{"formula": "MnP-type CrP", "case": "(001) slab, 11.9 Å thin film", "xc": "DFT (PBE)", "remark": "doubtful", "avg. NN distance rNN [Å]": 2.307, "extent of the slab's atomic coordinates along the surface normal [Å]": 11.23, "shortest interatomic distance [Å]": 2.300}
{"formula": "orthorhombic HfO4Zr", "sg": "Pmmn", "case": "(010) slab, 5.4 Å thin film", "xc": "DFT (PBE)", "avg. NN distance rNN [Å]": 2.068, "extent of the slab's atomic coordinates along the surface normal [Å]": 3.975, "shortest interatomic distance [Å]": 2.037}
{"formula": "Na3Bi", "sg": "Fm-3m", "case": "(110) surface, 8.1 Å film", "xc": "DFT (PBEsol)", "avg. NN distance rNN [Å]": 3.164, "extent of the slab's atomic coordinates along the surface normal [Å]": 5.786, "shortest interatomic distance [Å]": 3.109}
{"formula": "tetragonal GaMnNi2", "sg": "I4/mmm", "case": "(100) slab, 5.7 Å thin film", "xc": "DFT (PBE)", "avg. NN distance rNN [Å]": 2.480, "extent of the slab's atomic coordinates along the surface normal [Å]": 3.995, "shortest interatomic distance [Å]": 2.397}
{"formula": "2H-SZn", "case": "(10-10) slab, 13.1 Å thin film", "xc": "DFT (PBEsol)", "avg. NN distance rNN [Å]": 2.277, "extent of the slab's atomic coordinates along the surface normal [Å]": 11.28, "shortest interatomic distance [Å]": 2.197}
{"formula": "orthorhombic InS", "sg": "Pnnm", "case": "(010) slab, 21.4 Å thin film", "xc": "DFT (PBE)", "avg. NN distance rNN [Å]": 2.561, "extent of the slab's atomic coordinates along the surface normal [Å]": 18.61, "shortest interatomic distance [Å]": 2.541}
{"formula": "NiFe", "case": "(101) film, about 10 Å thick ({111} on the underlying cubic axes), with Ru for the outermost Fe", "xc": "DFT (PBEsol)", "avg. NN distance rNN [Å]": 2.466, "thickness t measured between outermost atomic centres [Å]": 8.207, "substituent–host nearest-neighbor distance in the film [Å]": 2.473}
{"formula": "rhombohedral Al3Cu2", "sg": "R-3m", "case": "(10-11) slab, 7.3 Å thin film", "xc": "DFT (PBE)", "avg. NN distance rNN [Å]": 2.517, "extent of the slab's atomic coordinates along the surface normal [Å]": 6.130, "shortest interatomic distance [Å]": 2.451}